According to DFT (r2SCAN), F bound to the Ti vacancy in titanium mononitride (space group Fm-3m) (F with 3 Ti and 4 N neighbors) has a shortest F-Ti distance of 2.09 Å, a shortest F-N distance of 2.10 Å and a distance of F from the nearest ideal Ti site (a vacated one) of 1.03 Å.